DFT results

CaCH₂Se₃Cl in C2/m; GGA-PBEsol; mean distance from the Se site to its first shell of neighbours: 1.686 Å
Ge₂Sb₂Se₅ in Cm; r²SCAN; mean distance from the Se site to its first shell of neighbours: 2.886 Å
Sb₂Se₃ in C2/m; r2SCAN+D3(BJ); mean distance from the Se site to its first shell of neighbours: 2.865 Å
InGaSe₃ in C2/m; GGA-PBEsol; mean distance from the Se site to its first shell of neighbours: 2.892 Å
As₂Se₃ in C2/m; r2SCAN+D3(BJ); mean distance from the Se site to its first shell of neighbours: 2.718 Å
Ge₂BiSb₃Se₈ in Cm; rev-vdW-DF2; mean distance from the Se site to its first shell of neighbours: 2.882 Å
Mn5Se8 in C2/m; GGA-PBEsol; mean distance from the Se site to its first shell of neighbours: 2.431 Å
InGa₂AlSe₆ in Cm; GGA-PBEsol; mean distance from the Se site to its first shell of neighbours: 2.577 Å
Na₂H₂OSe in Pm; LDA; mean distance from the Se site to its first shell of neighbours: 1.498 Å
MnPSe3 in C2; rev-vdW-DF2; mean distance from the Se site to its first shell of neighbours: 2.432 Å
BiSe2 in C2/m; r2SCAN+D3(BJ); mean distance from the Se site to its first shell of neighbours: 2.742 Å
TaNbSe₅ in Pm; GGA-PBE; mean distance from the Se site to its first shell of neighbours: 2.676 Å
LiNbSe₃ in C2/m; GGA-PBEsol; mean distance from the Se site to its first shell of neighbours: 2.598 Å
K₆TaNbSe₁₆ in C2; GGA-PBE; mean distance from the Se site to its first shell of neighbours: 2.384 Å
CdZnNb₂Se₇ in C2; GGA-PBEsol; mean distance from the Se site to its first shell of neighbours: 2.533 Å
KInH2Se2 in Pm; GGA-PBEsol; mean distance from the Se site to its first shell of neighbours: 1.500 Å